First-principles data

We ran r2SCAN meta-GGA on a neutral Rh-on-Sc antisite in Sc3RhPd2Ga3 (P-62m, hexagonal) (27-atom cell, from the pure elements) and found that its formation energy E_f is 1.48 eV.

We ran WC on Li substituting for Au in Y3Au2Al7 (R-3m) (25% Li) and found that its DOS within ~0.4 eV of EF is 0.386 states/eV per atom.

We ran TASK on Ta6WC7 (C2/m) and found that its DOS within ~0.4 eV of EF is 0.317 states/eV per atom.

When As substituting for O (site 3 of 3) in Ba2WO3F4 (Cc) (1 in 12) is calculated with r²SCAN+D3(BJ), the total spin moment per cell is 1 μ_B and the maximum local spin moment is 0.441 μ_B.

When a (0001) film of ScZr3In3 (about 12 Å thick (on the ordered crystal's own axes), with Cd for the outermost In) is calculated with r2SCAN meta-GGA, the DOS within ~0.2 eV of EF is 0.946 states/eV per atom.

We ran BEEF-vdW on substitutional vanadium on the W site in Al2WO6 (P4_2/mnm, tetragonal) (1 in 4) (remark: doubtful) and found that its total spin moment per cell is 0.122 μ_B and its maximum local spin moment is 0.025 μ_B.

When a neutral Sr-site vacancy in Li2SrSe2 (P-3m1, trigonal) (30-atom cell) is calculated with r2SCAN meta-GGA, the mean outward relaxation of the nearest neighbours around the defect is 0.108 angstrom and the greatest distance moved by any host atom is 0.143 angstrom.

We ran DFT (PBEsol) on the (100) surface of Au8In (C2/m) (12.9 Å film) and found that its workfunction is 4.99 eV.

When a neutral Ta vacancy in Ta4WRu3 (I4/mmm) (32-atom cell, from the pure elements) is calculated with SevenNet-l3i5 (machine-learned potential), the formation energy E_f is 1.72 eV.

When Ga substituting for Ge (6-fold site) in U3Cu4Ge4 (C2/m) (1 in 12) is calculated with DFT (PBEsol), the cell parameter a is 7.694 angstrom, the unit cell dimension b is 13.57 angstrom, the unit-cell parameter c is 4.292 angstrom, the average distance from the dopant site to its 6 nearest neighbors is 2.522 angstrom and the volume change per atom is -0.063 %.

We ran DFT-LDA on a neutral Li interstitial in Rb2H2SeO2Cl4 (Cmc21) (44-atom cell, from the pure elements) (remark: doubtful: it includes the strain energy of another functional's geometry) and found that its formation energy E_f is -2.17 eV.

We ran DFT (PBEsol) on substitutional Ba on the Nb site in Ca2Nb2O7 (Fd-3m, cubic) (1 in 8) and found that its energy of substitution is 7.59 eV.